Computed values

Task: estimate the rev-vdW-DF2 result for Sn₃S₂Se₂Te₂ (P3m1).
Answer: volume per atom 26.9 Å3/atom